One Cl2 molecule in glassy SiO2 of low density (site of lowest insertion energy in one supercell, nearest atom of the unperturbed glass 3.26 Å from its center, tightest contact Cl–O 2.95 Å, thermal motion neglected) was studied in r²SCAN+rVV10 (remark: the glass is a bond-switching model), where its ω_harm of the guest (highest mode, fixed host) equals 540 1/cm, its ω_harm of the guest (2nd highest mode, fixed host) equals 110 1/cm, its 3rd highest harmonic normal-mode frequency of the gas species with the glass network fixed equals 70 1/cm, its guest harm. vib. freq. (4th highest, glass fixed) equals 60 1/cm, its guest harm. vib. freq. (5th highest, glass fixed) equals 40 1/cm and its guest harm. vib. freq. (6th highest, glass fixed) equals 30 1/cm.
The reaction Si-O + H2 → Si-H + H-O of one molecule with one Si-O bond in organosilicate glass (SiCOH) with CH3/Si = 1/3 (Si30C10O55H30 model) (reaction at the bond whose TS lies lowest of those examined) was studied in r²SCAN on r²SCAN+rVV10 geometries (remark: barely checked against measurements; the glass is a bond-switching model; probably about 0.2 eV too low, to judge by coupled cluster on molecules), where its reaction barrier measured from the molecule's most stable state beside the bond equals 2.22 eV.